Computed values

(311̄)-oriented Mn₅O₈ surface (C2/m) / r2SCAN meta-GGA / adsorption energy of whole H2O in r2SCAN -0.66 eV
AsAuO₄ (C2/c) / r2SCAN meta-GGA / volume 15 Å³ per atom